First-principles data

With HSE06 on r²SCAN geometries, we obtain for AlAs (aluminum arsenide) (#216) ((111)[11-2] shear with a fixed superimposed hydrostatic pressure of 4 GPa, other stresses relaxed to their hydrostatic values, stress and strain in excess of the hydrostatic preload) (remark: on a coarse k-mesh that may miss the band edges) a band gap at the r2SCAN maximum stress of 0.00 eV. Calculations on an ordered alloy with B on 1 of 8 Al sites in AlN (P63mc) (wurtzite structure, neutral Al7BN8 cell of symmetry P3m1, in tension along [0001], other stresses relaxed) with r2SCAN meta-GGA (remark: the structure may change to another form before the highest stress; on a k-mesh that may miss the band edges) yield a calculated Eg at a tensile strain of 19.1% (highest filled to lowest empty state, 0 if the impurity supplies carriers) of 2.55 eV, a calculated Eg at a tensile strain of 20.3% (highest filled to lowest empty state, 0 if the impurity supplies carriers) of 2.45 eV and a calculated Eg at a tensile strain of 21.6% (highest filled to lowest empty state, 0 if the impurity supplies carriers) of 2.34 eV. Calculations on CdTe (F-43m) (in compression along [110], other stresses relaxed) with r2SCAN meta-GGA (remark: past the first instability in r2SCAN; on a coarse k-mesh that may miss the band edges) yield a band gap at the r2SCAN maximum stress of 0.04 eV. Calculations on CdS (cadmium sulfide) (#216) (pure shear stress on the (111) plane in the [11-2] direction) with r2SCAN meta-GGA (remark: on a k-mesh that may miss the band edges) yield a calculated E_gap (shear strain = 38.5%) of 1.19 eV, a calculated E_gap (shear strain = 42%) of 1.18 eV, a calculated E_gap (shear strain = 43.5%) of 1.18 eV, a calculated E_gap (shear strain = 45.5%) of 1.19 eV and a calculated E_gap (shear strain = 49%) of 1.25 eV.